{"compound": "Sr3Ir2O7", "space_group": "Ccce", "system": "-1% uniaxial strain along [100]", "method": "DFT-r2SCAN", "strain energy [meV per atom]": 0.556, "σ (uniaxial, tension positive) [GPa]": -1.272}
{"compound": "ordered Mo0.75W0.25S2", "space_group": "P-6m2", "method": "r2SCAN+rVV10", "calculated smallest direct gap [eV]": 1.700}
{"compound": "Co8Si3Ge", "space_group": "Pm", "system": "+1% biaxial strain in the (001) plane", "method": "DFT-PBE", "cell volume per atom [Å3/atom]": 11.0}
{"compound": "Sc2In3AlN6", "space_group": "Fmmm", "system": "Fmmm order with 67% unlike pairs", "method": "RPBE", "effective mass of electrons [m_e]": 0.13}
{"compound": "FeNi7", "space_group": "Fm-3m", "method": "EAM (force field)", "vL (polycrystal) [km s⁻¹]": 5.579, "aggregate shear-wave velocity VS [km s⁻¹]": 2.975, "elastic Debye temperature θD [K]": 445.2}
{"compound": "TiNbCSi", "space_group": "R3m", "method": "DFT-PBEsol", "cell volume per atom [Å3/atom]": 13.3}
{"compound": "ordered In0.5Ga0.5S", "space_group": "R3m", "system": "+1% biaxial strain in the (0001) plane", "method": "PBE+D3(BJ)", "a [angstrom]": 3.760, "c-axis length [angstrom]": 23.47, "mass density [g/cm3]": 4.311, "mean nearest-neighbour distance [angstrom]": 2.451, "distance from gallium to the closest atom in its first coordination shell [angstrom]": 2.394, "largest Ga–ligand distance in the first coordination shell [angstrom]": 2.627}
{"compound": "cubic cesium lead tribromide", "system": "at 2 GPa", "method": "SCAN", "calculated Eg [eV]": 1.69}